Simulation summary

Calculations on the reaction Cu(hfac)(cod)(g) + 4 O2(g) + 5/3 NH3(g) → Cu(s) + cod(g) + 5 CO2(g) + 5/6 N2(g) + 6 HF(g) (cod: 1,5-cyclooctadiene, hfac: hexafluoroacetylacetonate) with optB88-vdW//rev-vdW-DF2 (remark: this method missed its lab check, putting depositions too far uphill) yield an electronic reaction energy of -17.87 eV, a reaction free energy with each gas at 1 bar (200 °C) of -22.35 eV, a reaction free energy with each gas at 1 bar (300 °C) of -23.23 eV and a reaction free energy with each gas at 1 bar (400 °C) of -24.12 eV.

Calculations on an Al atom (bonded to 3 O at 1.70 to 1.80 Å and 1 In at 2.79 Å; 1.9 Å from the defect's centre; 2.6 Å into the amorphous Al2O3 from the interface) at an O vacancy (charge 0; 0.8 Å into the amorphous Al2O3 from the interface) in a stack of Al2O3 on cation-terminated In0.5Ga0.5As(001) with r²SCAN ΔSCF on HSE06 geometries (remark: atoms' shifts narrowly missed their lab check; one small model of the interface; the alloy is an ordered stand-in; atoms move off their sites; the frozen core made Al's shifts 12% off in test molecules) yield a core-level Al 2p binding-energy shift (relative to the same atom without the defect) of -0.65 eV.

With LAK on r²SCAN geometries, we obtain for a Zn atom (neighbours O at 1.95, 1.99 and 2.07 Å; nearest metal Ga at 2.84 Å; 1.66 Å from the defect) at an O vacancy (charge +1; the missing O was bonded to 2 Ga and 1 Zn; nearest metals Ga at 1.7 Å, Zn at 1.7 Å, Ga at 2.9 Å, Ga at 3.1 Å and Ga at 3.3 Å) in amorphous indium gallium zinc oxide with an atomic ratio of In:Ga:Zn = 1:4:1 (remark: not checked against measurements; a learned potential made the glass; the isotropic part lacks core polarization; this form is never the stable one in HSE06) an isotropic ⁶⁷Zn hyperfine coupling of 81.0 MHz, a principal ⁶⁷Zn hyperfine value (smallest in size) of 72.0 MHz, a principal ⁶⁷Zn hyperfine value (middle in size) of 78.0 MHz and a principal ⁶⁷Zn hyperfine value (largest in size) of 92.0 MHz.

Calculations on the aqueous equilibrium [Mn(C2H3O2)(H2O)4]⁺ + C2H3O2⁻ ⇌ [Mn(C2H3O2)2(H2O)3] + H2O (ligand, in any protonation state: acetate) with PBE0-D3(BJ)/SMD//B3LYP-D4 with 12 explicit outer waters (remark: the same calculation in ωB97M-V/SMD missed its lab check; the method's mean absolute error on like measurements is 3.3 log units; a structure keeps a stray imaginary mode) yield a log10 of the binding constant at 25 °C of 3.2.

With r²SCAN ΔSCF on r²SCAN+rVV10 geometries, we obtain for a surface Ta atom (bonded to 10 Ta, and to F and W of the adsorbate; level with the adsorbate-free surface's top heavy atom) beside reacted WF6 (split into F4W (on Ta) and 2 × F (on Ta)) on clean (110) surface of tantalum (adsorbed at an areal density of 0.81/nm²) (remark: its lab check passed, but had no case like this; other products may be lower) a core-level Ta 4f7/2 binding energy (from the Fermi level, calibrated to one measured line) of 22.14 eV, a core-level Ta 4f7/2 binding-energy shift (relative to the substrate's own line) of 0.57 eV, an initial-state part of the Ta 4f7/2 shift (relative to the substrate's own line) of 0.56 eV and a final-state (screening) part of the Ta 4f7/2 shift (relative to the substrate's own line) of 0.01 eV.

Calculations on a silicon dangling bond backed by two Si and one Ge near the interface of SiO$_2$ on Si$_{0.75}$Ge$_{0.25}$(110) biaxially strained to Si (0.8 Å into the Si0.75Ge0.25 from interface 2, total charge 0, reaction: Si• + H2 → Si-H + H) with HSE06 (remark: one path at one site in one model; this method missed its lab check) yield a reaction energy from separated reactants to separated products of 1.22 eV.

With LDA, we obtain for TiO$_2$:Sb (anatase, 4 Sb in place of Ti plus 1 vacant Ti site per 12 f.u.) (space group P1, fully optimized lattice, most stable atomic arrangement found, axes referred to ideal anatase with a ≤ b) (remark: not checked against measurements; includes local shifts around the defects) a mean polar displacement of Ti along a of 0.018 Å, a mean polar displacement of Ti along b of 0.021 Å, a mean polar displacement of Ti along c of 0.003 Å and an ionic polarization from formal charges of 2.9 μC/cm².

With HSE06 on r²SCAN geometries, we obtain for the Se knock-on in Se$_2$W (2H, atom with 3 W neighbours, 150-atom supercell, 0 K, lattice constants from r2SCAN+rVV10, PKA direction ≈3° from [0001], 47° from the direction to a bonded neighbour, path passing 0.2 Å from the Se atom 3.3 Å along it, one MD run with a 42.8 eV PKA) (remark: not checked against measurements) a potential energy over the perfect crystal's (at the trajectory's highest frame) of 33.43 eV.

Calculations on the band of the bend of SiH bonded to four Si (2 modes per cell) at the reacting site after the step BH3(g) → BH2* + H* (at an adatom and the nearest rest atom (bare Si and bare Si)) on clean adatom-bearing Si(111)-2×2 (supercell cross-section 1.5 nm²) with r²SCAN+rVV10 (remark: not checked against measurements; the product may have lower forms) yield an infrared intensity (per cell, field normal to the surface) of 0.0 km/mol.

Calculations on a freestanding 1.24-nm-thick (010)-oriented thin film of orthorhombic Si$_2$Ti (space group Fddd, #70) (ordered oxygen adatoms on the upper surface at 4.9 per nm², 18 atomic planes, both surfaces ending in silicon and cut 0.72 Å above the nearest underlying titanium plane, axes a, b, c in order of increasing length) with PBEsol on rescaled r²SCAN geometries (remark: this method missed its lab check on elements' work functions) yield a work function (mean of the top and bottom faces) of 4.95 eV.

With r2SCAN, we obtain for planar-constrained hexagonal h-ZnO doped with La on 12.5% of cation sites and charge-balanced by 6.25% cation vacancies (fully relaxed Zn$_{39}$La$_6$O$_{48}$ supercell, one special quasi-random structure) (remark: not checked against measurements) a lattice constant a of 3.458 Å and a lattice constant c of 4.680 Å.

With r²SCAN with HSE06 band edges, we obtain for the C interstitial (C$_{i}$) in cubic Al$_3$GaP$_4$ (space group P$\bar{4}$3m, #215) (chemically ordered alloy) (remark: a lower state may be missing; a charge may not be stable) a highest stable charge of 2 e and a lowest stable charge of -2 e.

With r²SCAN+rVV10 with HSE06 band edges + a hydrogenic model with r²SCAN's band mass, we obtain for the N interstitial (N$_{i}$) in rock-salt PbSe (space group Fm$\bar{3}$m, #225) (remark: a lower state may be missing; spin-orbit coupling matters here, and is left out; this method missed its lab check) a transition level above valence band (0/-1) of 0.00 eV and a transition level below conduction band (0/-1) of 0.72 eV.

With RPBE//rev-vdW-DF2, we obtain for CH adsorbed on Al-terminated Al$_3$Ti(110) precovered with 10.7 N per nm² (cell cross-section 1.4 nm^2) (remark: the same calculation in rev-vdW-DF2 missed its lab check on clean surfaces; the surface itself rearranges; the layer rearranges into a higher form than its reference, and a lower one may exist) a formation energy (against CH4(g) and H2(g)) of 1.56 eV and a change in adsorption energy from the clean surface (positive if weaker) of -0.10 eV.

With HSE06-D3(BJ)//r²SCAN+rVV10, we obtain for the reaction O-Ta(NMe2)4* + H2O2 → O-Ta(NMe2)3(OOH)* + HNMe2 (co-reactant's ligand exchange; following O-H* + Ta(NMe2)5 → O-Ta(NMe2)4* + HNMe2; the grafted Ta is bonded to one O of the surface) on α-cristobalite SiO2(101) with 4.9 single silanols per nm² (1.63 nm² cell) (remark: r2SCAN+rVV10 missed its lab check on barriers; a lower path may exist) an activation barrier (from the adsorbed state) of 0.47 eV, a transition-state energy (relative to the separated reactants) of -0.26 eV, a reverse barrier (from the adsorbed products) of 1.31 eV and an overall barrier (largest rise from any state to a later one, desorption included) of 1.16 eV.

Calculations on an N dangling bond (backed by two Si) with added OH near the interface of nitrided SiO2 on Si(001) (a-SiO$_2$ side of interface 2, d = 2.0 Å) with r2SCAN (remark: one site in one model; shallow levels aren't counted; a lower structure may be missing) yield a stable charge across the gap of Si of 0.00 e.